DFT results

According to r2SCAN+rVV10, the (110) surface of Mn2As2O7 (C2/m) (15.7 Å film) (remark: not the ground state) has an ionisation energy of 5.48 eV.
At the HSE06+D3(BJ) level, a freestanding sheet of monoclinic Nb2Sn3S10 (#12) (2 layers) shows an ionisation energy of 5.97 eV.